Simulation summary

* MnPtAgGa in F4̄3m, No. 216: r²SCAN+rVV10 net magnetic moment μ 1.0 μ_B/atom